Calculated properties

## AgCuHgGeSe$_4$ [I$\bar{4}$, #82]
WC results
remark: doubtful: it includes the strain energy of another functional's geometry
formation energy from the elements: -0.20 eV/atom